[PBEsol ΔSCF on r2SCAN+rVV10 geometries] hydroxylated bixbyite In2O3(111), with 3.4 bridging OH per nm², surface In atom (bonded to 5 O, and to S of the adsorbate; 1.4 Å below the adsorbate-free surface's top heavy atom; one of 2 alike) beside the adsorbed product of the step OH* + EtSH → SEt* + H2O, coverage 0.56 per nm² (remark: its lab check passed, but had no case like this; the product may have lower forms): binding energy offset of the indium 3d5/2 photoemission peak from the substrate's own peak = 0.13 eV
[r2SCAN ΔSCF on r2SCAN+rVV10 geometries] InGaZnO₄ (amorphous, bare surface), surface In atom (bonded to 3 O; 1.3 Å below the adsorbate-free surface's top heavy atom) beside reacted Si2H6 (split into H3OSi (with O from the slab, with no bond to the surface) and SiH3 (on O)), coverage 0.86 per nm² (remark: its lab check passed, but had no case like this; one small patch, and a learned potential made the glass; other products may be lower): binding energy offset of the indium 3d5/2 photoemission peak from the substrate's own peak = -0.28 eV, In 3d5/2 BE shift from the substrate line (initial-state part only) = 0.05 eV, final-state contribution to the In 3d5/2 core-level shift relative to the substrate peak = -0.33 eV